- Co4FeTa in F-43m, neutral iron-on-cobalt antisite, 24-atom cell: PBEsol mean radial shift ⟨Δr⟩ of the defect's first neighbours (negative if inward) -0.005 angstrom, maximum host-atom displacement 0.020 angstrom
- Ge2SnSr2 in P4/mbm, neutral vacant germanium site, 30-atom cell: r²SCAN mean radial shift ⟨Δr⟩ of the defect's first neighbours (negative if inward) -0.053 angstrom, maximum host-atom displacement 0.281 angstrom
- AuPdTi6 in Pm-3, neutral vacant palladium site, 32-atom cell: r²SCAN mean radial shift ⟨Δr⟩ of the defect's first neighbours (negative if inward) 0.049 angstrom, maximum host-atom displacement 0.053 angstrom
- CuGaPd6 in P4/mmm, neutral copper-on-palladium antisite (site 1 of 2), 32-atom cell: r²SCAN mean radial shift ⟨Δr⟩ of the defect's first neighbours (negative if inward) -0.032 angstrom, maximum host-atom displacement 0.058 angstrom
- CuLa4Zn in P4/mmm, neutral lanthanum-on-copper antisite, 24-atom cell: r²SCAN mean radial shift ⟨Δr⟩ of the defect's first neighbours (negative if inward) 0.221 angstrom, maximum host-atom displacement 0.416 angstrom
- Ge2Ti3 in P4/mbm, neutral germanium-on-titanium antisite (4-fold site), 30-atom cell: r²SCAN mean radial shift ⟨Δr⟩ of the defect's first neighbours (negative if inward) 0.077 angstrom, maximum host-atom displacement 0.077 angstrom
- Al3Ga4InN8 in Pm, neutral vacant gallium site (site 4 of 4), 64-atom cell: HSE06 mean radial shift ⟨Δr⟩ of the defect's first neighbours (negative if inward) 0.187 angstrom, maximum host-atom displacement 0.267 angstrom
- Ag2Ba4Mg in P63/mmc, neutral magnesium-on-silver antisite, 42-atom cell: r²SCAN (remark: doubtful: the result may have an error that comes from the set-up or the analysis) mean radial shift ⟨Δr⟩ of the defect's first neighbours (negative if inward) 0.035 angstrom